| Compound | Symmetry | System | Functional | Remark | Result |
|---|---|---|---|---|---|
| Sr₂PdNiAs₄ | Pm | - | r²SCAN | - | mean density of states in a window of roughly ±0.4 eV centred on EF 0.384 states/eV per atom |
| ZnIn₄P₄S | R3m | - | PET-OMAD-S (machine-learned potential) | - | atomic volume 24.3 Å³/atom |
| (010)-oriented ZrSSe surface | Pnma | thickness t = 7.7 Å | revTPSS | doubtful: it includes the strain energy of another functional's geometry | surface formation energy 0.73 J/m2 |
| (100)-oriented HfZrN₂O surface | I4mm | thickness t = 4.0 Å | r²SCAN+SOC | doubtful: it includes the strain energy of another functional's geometry | surface formation energy 1.11 J/m2 |
| HfTa₄VC₄ | P2/m | - | r²SCAN-L | - | mean density of states in a window of roughly ±0.4 eV centred on EF 0.341 states/eV per atom |
| Ti₈O₁₅ | P1̄ | fluorine substitutional on oxygen (site 14 of 15), on 1 of 30 sublattice sites | GGA-PBEsol | doubtful | energy of substitution 0.06 eV |
| Fe₃CoPt₂Ni₂ | Pmmm | copper substitutional on iron (next to 4 Fe, 4 Ni and 4 Pt), on 1 of 12 sublattice sites | GGA-PBEsol | - | energy of substitution 0.15 eV |
| V₃W₃N₄ | P4mm | neutral vacancy on the tungsten sublattice (site 3 of 3), 40 atoms per supercell | GGA-PBEsol | - | mean density of states in a window of roughly ±0.4 eV centred on EF 0.507 states/eV per atom |
| Hf₆CuZn₅ | Immm | - | GGA-PBEsol | - | mean density of states in a window of roughly ±0.4 eV centred on EF 0.690 states/eV per atom; shear modulus (VRH average) 46.29 GPa; aggregate Young's modulus Y (VRH) 124.1 GPa; isotropic Poisson ratio (VRH) 0.340; longitudinal sound velocity vl (polycrystalline) 4.025 km/s; aggregate shear-wave velocity VS 1.981 km/s |
| ordered LaNi₂In₀.₅Ga₁.₅ | P4̄m2 | neutral antisite lanthanum on the gallium sublattice (4-fold site), 30 atoms per supercell | r²SCAN+rVV10+SOC | - | mean density of states in a window of roughly ±0.4 eV centred on EF 0.713 states/eV per atom |
| ScIn | P4/mmm | neutral Sc vacancy, 32-atom cell, Sc-rich | r²SCAN+rVV10 | - | defect formation energy 1.47 eV |
| Ba₂In₂O₅ | C2/m | lead substitutional on indium, on 1 of 8 sublattice sites | r²SCAN | - | net spin magnetisation per cell 1 μ_B; largest single-site spin moment (m_max) 0.244 μ_B |
| Hg₂MnTcF₁₂ | C2/m | - | BEEF-vdW | doubtful: it includes the strain energy of another functional's geometry | excess enthalpy over a mechanical mixture of C2/m HgTcF₆ and C2/m HgMnF₆ 13.61 meV/atom |
| (010)-oriented ordered Mg₀.₅Zn₀.₅S surface | Pmc2₁ | thickness t = 13.5 Å | sX-LDA | doubtful: it includes the strain energy of another functional's geometry | surface formation energy 0.67 J/m2 |
| Hg₅Zn₂Se₇ | P1 | arsenic substitutional on selenium (site 2 of 4), on 1 of 14 sublattice sites | r²SCAN+SOC | - | theoretical highest occupied to lowest unoccupied eigenvalue gap 0.000 eV |
| LaPd4Al | Cmmm | Hf substituting for La, 1 in 6 | HSE06 | - | energy of substitution 2.05 eV |